Computed values

[rev-vdW-DF2] Ir(MeCp) adsorbed on Ir(211): shortest bond from adsorbate Ir to surface Ir = 2.63 Å, longest Ir-C bond length within the adsorbate = 2.26 Å, longest C-C bond length within the adsorbate = 1.49 Å